DFT results

When Sb substituting for Ge (Sb(Ge)) in C5GeSi4 (I-4) (substituted fraction x = 1/4) is calculated with DFT (PBEsol) (remark: doubtful), the mean distance from the doped site to its 4 nearest neighbours is 2.084 Å.